Simulation summary

| Compound | Symmetry | System | Theory | Remark | E$_f$ [eV] |
|---|---|---|---|---|---|
| calcium platinum aluminum germanide Ca$_2$Pt$_3$AlGe$_4$ | P$\bar{4}$m2, tetragonal | Vac$_{\mathrm{Pt}}^{0}$ (4-fold site), supercell size: 30 atoms, reference: pure elements | r2SCAN-L | doubtful: it includes the strain energy of another functional's geometry | 1.69 |
| titanium vanadium carbide Ti$_5$V$_3$C$_4$ | Cm, monoclinic | Va$_{\mathrm{Ti}}^{0}$ (site 4 of 5), supercell size: 36 atoms, reference: pure elements | optB88-vdW | doubtful: it includes the strain energy of another functional's geometry | 4.42 |